Calculated properties

compound & space group & system & theory & remark & isotropic part of the ⁸⁹Y hyperfine tensor [MHz] & axial component b of the ⁸⁹Y hyperfine tensor (where A∥ = a + 2b) [MHz] \\
\hline
cubic Y2O3 & Ia-3 & Ge on Y's site next to a vacancy of Y, charge -1, spin 1/2, on the Y site with 6 O at a mean 2.28 Å and the Y site with 6 O at a mean 2.28 Å, about C1 symmetry, nucleus: Y with 6 O at 2.20 to 2.50 Å, 2.22 Å from the atom with the most spin & HSE06 & this charge is never the stable one; the isotropic part lacks core polarization & 8.38 & -0.24 \\
hexagonal germania & - & Y-N pair (Y$_{\mathrm{Ge}}$–N$_{\mathrm{O}}$), charge +1, spin 1/2, about C1 symmetry, nucleus: Y with 5 O at 2.05 to 2.81 Å and 1 N at 2.37 Å, part of the defect, 2.37 Å from the atom with the most spin & HSE06 & a lower, rearranged state exists; the isotropic part lacks core polarization & 6.79 & -0.82 \\
wurtzite AlN & P63mc & Y on Al's site next to a vacancy of N, charge -1, spin 1, about Cs symmetry, nucleus: Y with 4 N at 2.20 to 2.89 Å, part of the defect and with the most spin & DD-PBE0 on HSE06 geometries & hardly checked against measurements for such a metal; the ground state is unsure; the orbital term is left out, and may be large; the isotropic part lacks core polarization & -11.1 & -3.52 \\
α-Al2O3 & R-3c & Y on Al's site next to interstitial O, charge +1, spin 1/2, about C1 symmetry, nucleus: Y with 10 O at 2.02 to 3.05 Å, part of the defect, 2.45 Å from the atom with the most spin & r²SCAN on HSE06 geometries & the isotropic part lacks core polarization & 4.42 & 0.29 \\
HfZrO4 & Pc & La on Hf's site next to Y on Hf's site, polar orthorhombic phase, Hf and Zr in alternate (001) planes, charge -1, spin 1/2, about C1 symmetry, nucleus: Y with 8 O at 2.15 to 2.94 Å, part of the defect, 2.22 Å from the atom with the most spin & PBEsol on HSE06 geometries & this charge is never the stable one; the isotropic part lacks core polarization & 5.12 & -0.54 \\